Within r²SCAN+rVV10, the band of the Si-O stretch of OH bonded to Si (one mode per cell) at the reacting site after the step O-H* + RuCp2 → O-Ru(C5H5)* + CpH on (101) surface of α-cristobalite SiO₂ with 4.9 Q³ silanols/nm² (1.6 nm² surface cell) (remark: the product may have lower forms) is found to have an average length of the stretching bonds of 1.627 Å and a longitudinal Cartesian force constant between the bonded atoms of 26.4 eV/Å².